First-principles data

1. 2H-CuScO2 in P63/mmc: PBE lowest zone-centre optic mode frequency (negative when imaginary) 52.63 cm-1
2. CoNi2Cu in C2/m: r2SCAN magnetization M 0.75 Bohr magnetons per atom
3. TiSSe, atomically thin sheet, uniaxial strain εyy = +1.2%, y in-plane and ⊥ shortest lattice vector: PBEsol electronic density of states near the Fermi level (within about 0.2 eV) 0.253 states/eV per atom, ΔE vs. the undeformed cell 0.926 meV per atom, 2D uniaxial stress σ (positive in tension) 0.839 N/m
4. BaPbSn2O6 in Pmm2, biaxially strained by +1% in the (100) plane: PBE (remark: doubtful) harmonic mean of the directional hole effective masses 1.302 m₀